Computed values

When the reaction Ru(dmbd)(CO)3 → Ru(dmbd)(CO)2* + CO* (Ru(dmbd)(CO)3 = tricarbonyl(2,3-dimethylbutadiene)ruthenium) at a full inhibitor layer of trimethoxy(propyl)silane (bound by Si(nPr)(OMe)3 → SiC6H15O3* + ½ H2; 1.9 per nm²), less one molecule per cell, on clean Ru(0001) (surface cell area 1.57 nm²) is calculated with rev-vdW-DF2//r2SCAN+rVV10 (remark: not checked against measurements), the adsorbed-product state energy with respect to the isolated reactants is -3.44 eV.
When the reaction RuO4 → Ru* + O* + O* + O* + O* on clean Mo(110) (surface cell area 1.12 nm²) is calculated with r2SCAN+rVV10 (remark: not checked against measurements), the reaction energy before product desorption, relative to the separated reactants, with the surface annealed is -14.06 eV.
When the reaction [C11H19O2]* + Hf(NMe2)4 → NMe2* + [C11H19O2]Hf(NMe2)3* (Hf(NMe2)4 = tetrakis(dimethylamido)hafnium) at a full inhibitor layer of 2,2,6,6-tetramethyl-3,5-heptanedione (enol) (bound by Hthd + OH* → C11H19O2* + H2O; 1.4 per nm²), less one molecule per cell, on amorphous SiO2 with 4.1 OH per 100 Å² of surface (surface cell area 1.45 nm²) is calculated with optB88-vdW//r2SCAN+rVV10 (remark: not checked against measurements; one patch of a glass that a learned potential made; the slab has a lower form), the adsorbed-product state energy with respect to the isolated reactants is 0.69 eV.
We ran optB88-vdW//rev-vdW-DF2 on the reaction BF* + H* → HF* + B* on Rh(111) (remark: not checked against measurements) and found that its Δ_rE for separately adsorbed species is 2.23 eV.
We ran rev-vdW-DF2//r2SCAN+rVV10 on the reaction OH* + PhPO3H2 → C6H6O3P* + H2O (with further changes of bonds; PhPO3H2 = phenylphosphonic acid) on amorphous HfO2 with 6.7 OH per 100 Å² of surface (surface cell area 1.19 nm²) (remark: not checked against measurements; one patch of a glass that a learned potential made; the gaseous product is hardly bound there) and found that its adsorbed-product state energy with respect to the isolated reactants is -1.78 eV.